DFT results

amorphous InGaZnO4 (cooled at 270 K/ps), Zn atom (bonded to 3 O and 1 H; to 4 O without the defect; 1.76 Å from the defect) at an O vacancy holding one H (charge +1; as H on metal; the missing O was bonded to 1 In and 3 Zn; nearest metals Zn at 1.9 Å, Zn at 1.9 Å, Zn at 2.3 Å, In at 2.4 Å and Ga at 3.6 Å)
functional: DFT (r2SCAN)
remark: not checked against measurements; a learned potential made the glass; without the cell's charged background, about 0.2 eV higher per unit of positive charge; with the core hole its sign may differ
initial-state Zn 1s core-level shift (CLS) from the mean Zn binding energy in the defect-free film: 1.10 eV
initial-state ΔBE(Zn 1s) vs. the same atom without the defect: 0.88 eV

amorphous 1:1:4 indium-gallium-zinc oxide, Zn atom (bonded to 5 O; to 4 O without the defect; 2.70 Å from the defect) at interstitial H (charge -1; as a hydroxyl; nearest metals In at 2.5 Å, Zn at 2.7 Å, Zn at 2.7 Å, Zn at 2.7 Å and Zn at 2.7 Å)
functional: DFT (r2SCAN)
remark: not checked against measurements; a learned potential made the glass; metals trap two of the electrons, and in HSE06 such forms are almost never as stable as charge +1; includes a lasting rearrangement of the glass; without the cell's charged background, about 0.2 eV higher per unit of positive charge; with the core hole its sign may differ
initial-state Zn 1s core-level shift (CLS) from the mean Zn binding energy in the defect-free film: -0.48 eV
initial-state ΔBE(Zn 1s) vs. the same atom without the defect: -0.40 eV

amorphous In-Zn-O with In:Zn = 1:3, Zn atom (bonded to 4 O; 2.84 Å from the defect) at an O vacancy (charge +2; the missing O was bonded to 1 In and 4 Zn; nearest metals Zn at 2.0 Å, Zn at 2.0 Å, In at 2.3 Å, Zn at 2.8 Å and Zn at 2.9 Å)
functional: DFT (r2SCAN)
remark: not checked against measurements; a learned potential made the glass; without the cell's charged background, about 0.2 eV higher per unit of positive charge; with the core hole its sign may differ
initial-state Zn 1s core-level shift (CLS) from the mean Zn binding energy in the defect-free film: 0.17 eV
initial-state ΔBE(Zn 1s) vs. the same atom without the defect: 0.08 eV